We ran PBE0-D3(BJ)//ωB97X-D3(BJ) on gaseous YCl2(NiPr2) (name: dichloro(diisopropylamido)yttrium) (remark: not checked against measurements) and found that its IE_v is 7.80 eV, its AIE is 7.37 eV, its adiabatic electron affinity (AEA) for forming the rearranged anion is 0.92 eV and its anion vertical detachment energy (after anion rearrangement) is 1.26 eV.

We ran r²SCAN+rVV10 on the etch step H(g) → H (on the site's neighbour Si), with the surface's Si-Si parted (the first reaction of H• near the Si-Si back bond of (*Ge)(*GeF)(*Si)SiF) on F-terminated Si₀.₅Ge₀.₅(100)-(2×1) with one F per dimer atom (near the site: one Si that starts bonded to Si at 2.35, Si at 2.36, Si at 2.37 and Ge at 2.40 Å, 1.22 nm² cell) (remark: its k-points omit Γ, so the gap may be too wide; one random arrangement of the alloy) and found that its theoretical initial thin-slab band gap including surface states is 1.41 eV and its theoretical gap between the highest occupied and lowest unoccupied levels of the thin slab with adsorbed products, including surface states is 0.78 eV.